According to PBEsol, Ta4Mo in C2/m has a ρ(300 K) of 16.0 uOhm cm.